Simulation summary

Crystal; System; Functional; Remark; Result
unsaturated bond on a Ga atom bonded to three N atoms, close to the interface of SiO2 on the polar faces of GaN; 0.7 Å into the GaN from interface 1, the Ga face, (0001), of GaN against SiO2, total charge 0, reaction: Ga• + H2O → Ga-OH + H; HSE06; "one path at one site in one model; the released atom ends up bonded, not free; an end point may not be fully relaxed; may include a change elsewhere in the stack; not checked against measurements"; "initial-state energy on the reaction path, measured from the bare neutral dangling bond and isolated H2O -1.21 eV; apparent reaction barrier measured from the isolated neutral dangling bond and gaseous H2O 0.57 eV"
Si dangling bond with mixed back-bonding (two C, one N) near nitrided-SiO2-covered 4H-SiC(11-20); 0.6 Å into the 4H-SiC from interface 2, total charge 0, reaction: Si• + H2O → Si-OH + H; RPBE; "one path at one site in one model; the bonds that change differ from those named; an end point may not be fully relaxed; the reactants have a lower arrangement; not checked against measurements"; initial-state energy on the reaction path, measured from the bare neutral dangling bond and isolated H2O 0.46 eV
•Si≡O3 defect near the interface of SiO2 on Si-strained Si0.75Ge0.25(110); 4.3 Å into the amorphous SiO2 from interface 2, total charge 0, reaction: Si• + H2O → Si-OH + H; r²SCAN; "one path at one site in one model; an end point may not be fully relaxed; not checked against measurements"; "initial-state energy on the reaction path, measured from the bare neutral dangling bond and isolated H2O -0.13 eV; apparent reaction barrier measured from the isolated neutral dangling bond and gaseous H2O 0.02 eV; FS energy referenced to the separated reactants, neutral dangling bond and gas-phase H2O -0.75 eV"
As_2O≡Ga• centre near the interface of Al2O3 on Ga-terminated GaAs(001); 0.8 Å into the GaAs from interface 1, the upper cation-terminated (001) face of GaAs against Al2O3, total charge 0, reaction: Ga• + H2O → Ga-OH + H; HSE06; "one path at one site in one model; the released atom ends up bonded, not free; an end point may not be fully relaxed; not checked against measurements"; initial-state energy on the reaction path, measured from the bare neutral dangling bond and isolated H2O -0.19 eV